rock-salt TiN [Fm-3m]; r²SCAN; electronic DOS in a window of about ±0.4 eV centered on the Fermi energy: 0.401 states/eV per atom
ZrTiH2 [Pm]; r²SCAN; electronic DOS in a window of about ±0.4 eV centered on the Fermi energy: 0.533 states/eV per atom
CaHfAs2 [#166], neutral interstitial O (O_i), -0.5% equibiaxial strain in (0001) ∥ cubic {111}, supercell size: 28 atoms; GGA-PBE; electronic DOS in a window of about ±0.4 eV centered on the Fermi energy: 0.181 states/eV per atom
ordered SnSi1.5Ge0.5C2 [#8], N substituting for C (N_C) (site 4 of 4), 1 out of 12; r²SCAN; electronic DOS in a window of about ±0.4 eV centered on the Fermi energy: 0.147 states/eV per atom
D022 tantalum trialuminide [#139], Zn substituting for Al (Zn_Al) (site 1 of 2), 2.08% Zn-doped; GGA-PBE; electronic DOS in a window of about ±0.4 eV centered on the Fermi energy: 0.188 states/eV per atom
Fe4O3F5 [Amm2], neutral O vacancy (site 3 of 3), 24-atom cell; LAK; electronic DOS in a window of about ±0.4 eV centered on the Fermi energy: 0.341 states/eV per atom; electron spin polarization in an energy window around EF: -5.96 %; total magnetization of the cell: 0.800 μB; largest atomic spin magnetic moment: 3.944 μB
SrLiSn [#194]; LAK; electronic DOS in a window of about ±0.4 eV centered on the Fermi energy: 0.139 states/eV per atom
MnP-type tungsten monophosphide [#62], neutral W-site vacancy (V_W), 32-atom supercell; GGA-PBE; electronic DOS in a window of about ±0.4 eV centered on the Fermi energy: 0.471 states/eV per atom
elemental thallium (Tl) [#63]; GGA-PBEsol; electronic DOS in a window of about ±0.4 eV centered on the Fermi energy: 0.435 states/eV per atom; orientationally averaged unscreened plasma frequency: 7.821 eV; ρ × λ (directional average): 10.66 10⁻¹⁶ Ω m²
ScSn2 [I41/amd], Hf substituting for Sc, 12.5% Hf; GGA-PBE; electronic DOS in a window of about ±0.4 eV centered on the Fermi energy: 0.445 states/eV per atom
D03 AlV3; GGA-PBE; electronic DOS in a window of about ±0.4 eV centered on the Fermi energy: 1.188 states/eV per atom
Si2CGe [#156], As substituting for C (As_C), 1 out of 9; RPBE; electronic DOS in a window of about ±0.4 eV centered on the Fermi energy: 0.212 states/eV per atom
CoCu5S8 [#166]; LDA; electronic DOS in a window of about ±0.4 eV centered on the Fermi energy: 0.755 states/eV per atom
Mo3VS8 [#25]; LDA; electronic DOS in a window of about ±0.4 eV centered on the Fermi energy: 0.242 states/eV per atom
Cr3Ga [#223], Mn substituting for Cr (Mn_Cr), 1 out of 24; r²SCAN (remark: doubtful); electronic DOS in a window of about ±0.4 eV centered on the Fermi energy: 0.657 states/eV per atom
Si3C [P-4m2], Sb substituting for Si (next to 4 Si), 8.33% Sb; GGA-PBE; electronic DOS in a window of about ±0.4 eV centered on the Fermi energy: 0.156 states/eV per atom